Within ωB97X-D3(BJ), gaseous VCpF⁻ (quintet, anion of: (cyclopentadienyl)fluorovanadium) (remark: a ground state's spin is unsure; the ion is at best metastable) is found to have a Hirshfeld charge on the V atom of -0.15 e, a Hirshfeld charge on the cyclopentadienyl ligand of -0.44 e, a Hirshfeld charge on the F atom of -0.41 e, a Hirshfeld spin population on the V atom of 3.56, a Hirshfeld spin population on the cyclopentadienyl ligand of 0.38 and a Hirshfeld spin population on the F atom of 0.07.
gaseous VH(vinyl)3 (name: hydridotrivinylvanadium) was studied in ωB97X-D3(BJ), where its Hirshfeld charge on the V atom equals 0.28 e, its Hirshfeld charge on the lone H on the central V equals -0.11 e, its least positive Hirshfeld charge on one vinyl ligand equals -0.18 e, its most positive Hirshfeld charge on one vinyl ligand equals 0.00 e, its Hirshfeld spin population on the V atom equals 0.95 and its Hirshfeld spin population on the lone H on the central V equals -0.01.